First-principles data

compound & case & functional & minimum P–W separation [Å] & P solute Bader net charge [e] & solute-induced expansion normal to the boundary (relative to the clean boundary) [Å] \\
\hline
P at the [1-10]-tilt Σ3 (112) coherent twin boundary in body-centered cubic W & substituting for W, 2.71 solute atoms per nm² & r2SCAN meta-GGA & 2.54 & -0.98 & -0.10 \\